[r2SCAN+rVV10] polar orthorhombic (Pca21) HfO2 with Y on 6.25% of the cation sites and Nb on 6.25% of the cation sites, (001) film at -2% biaxial strain, one quasi-random Hf28Y2Nb2O64 cell, uniform polarization reversal through the tetragonal structure: transition-state cell volume normalized per cation site = 32.45 Å3, computed band-gap energy (at the transition state) = 3.67 eV
[r2SCAN+rVV10//rev-vdW-DF2] SiH₃N(CH₃)₂(ads) → SiH₂N(CH₃)₂(ads) + H(ads) on MoSi₂(112) (tetragonal, Si termination, I precoverage 5.6 nm⁻²), 1.24 nm² cell (remark: the same calculation in rev-vdW-DF2 missed its lab check on clean surfaces' barriers; the surface itself rearranges; the layer rearranges into a higher form than its reference, and a lower one may exist; the search may have missed a lower arrangement of the layer; it binds differently on the clean surface): change in transition-state energy from the clean surface, with both energies relative to the gas = 0.98 eV
[HSE06-D3(BJ)//r2SCAN+rVV10] amorphous HfO₂ with a surface OH density of 6.7 nm⁻², reaction O-H* + Si2Cl6 → O-Si(SiCl3)Cl2* + HCl (first ligand exchange; SiCl3 = trichlorosilyl), 1.19 nm² cell (remark: one patch of a glass that a learned potential made): computed band gap of the thin slab before the reaction step (surface states included) = 5.28 eV, vacuum-aligned highest occupied eigenvalue of the initial slab = -6.39 eV, slab LUMO energy relative to vacuum before the reaction step = -1.11 eV
[r2SCAN on HSE06 geometries] zincblende gallium(III) arsenide, defect pair of Zn replacing Ga and the As vacancy, charge +1, spin 1/2, about Cs symmetry, nucleus: As with 4 Ga at 2.45 to 2.47 Å, 2.45 Å from the atom with the most spin (remark: this charge is never the stable one; the isotropic part lacks core polarization; in a test radical the isotropic part was over 25% off the all-electron value): A_iso(⁷⁵As) = 44.1 MHz, ⁷⁵As anisotropic HFCC (A∥ − A_iso)/2 = 15.4 MHz